- amorphous SiO2 with 4.1 OH/nm², band of the antisymmetric C-H stretch of CH2 bonded to C and N (mixed with the antisymmetric C-H stretch of CH3 bonded to N; one mode per cell) at the reacting site after the step (O)2Hf(NEtMe)2* + H2O → (O)2Hf(NEtMe)(OH)* + HNEtMe (earlier: Hf(NEtMe)4 binds at O-H and loses NEtMe as HNEtMe, then the grafted group loses NEtMe as HNEtMe to another O-H), 1.5 nm² surface cell: PBEsol (remark: one small patch, and a learned potential made the glass; the product may have lower forms) avg. bond length (stretching bonds) 1.109 Å